Computed values

Task: estimate the DD-RSH-CAM result for a F-for-S substitution in 1T-PtS2 (space group P-3m1, no. 164) (remark: further charges may be stable).
Answer: (+/0) donor level above the valence band 0.34 eV and (+/0) donor level below the conduction band 0.73 eV